First-principles data

| compound | system | theory | remark | thermochemical threshold energy at 0 K [eV] |
|---|---|---|---|---|
| gas-phase dissociative ionization e⁻ + GeCl3(NHMe) → GeCl3 + NHMe⁺ (rearranged) + 2 e⁻ | - | CCSD(T)//ωB97X-D3(BJ) | not checked against measurements | 9.41 |
| gas-phase ion-pair formation e⁻ + Si(NMe2)(OH) → Si(OH)⁻ + NMe2⁺ (rearranged) + e⁻ | - | PBE0-D3(BJ)//ωB97X-D3(BJ) | not checked against measurements | 9.24 |
| gas-phase dissociative electron attachment e⁻ + InCl2(iPr-amd) → InCl2 + iPr-amd⁻ | iPr-amd: N,N'-diisopropylacetamidinato | r2SCAN-D4//ωB97X-D3(BJ) | not checked against measurements | 1.63 |
| gas-phase ion-pair formation e⁻ + Hf(NH2)2(NMe2) → Hf(NH2)2⁻ + NMe2⁺ (rearranged) + e⁻ | - | r2SCAN-D4//ωB97X-D3(BJ) | not checked against measurements | 9.67 |
| gas-phase ion-pair formation e⁻ + Sb(SMe)3 → Sb(SMe)2⁺ + SMe⁻ + e⁻ | - | PBE0-D3(BJ)//ωB97X-D3(BJ) | not checked against measurements | 7.53 |
| gas-phase ion-pair formation e⁻ + GeCl2(NEtMe) → GeCl(NEtMe)⁺ + Cl⁻ + e⁻ | - | CCSD(T)//ωB97X-D3(BJ) | not checked against measurements | 6.80 |
| gas-phase dissociative electron attachment e⁻ + Ta(NEt)I3 → TaI3⁻ + NEt | - | CCSD(T)//ωB97X-D3(BJ) | not checked against measurements; a large triples correction | 4.54 |
| gas-phase ion-pair formation e⁻ + As(NEt2)2(OH) → As(NEt2)(OH)⁻ + NEt2⁺ (rearranged) + e⁻ | - | B2GP-PLYP-D3(BJ)//ωB97X-D3(BJ) | not checked against measurements | 6.76 |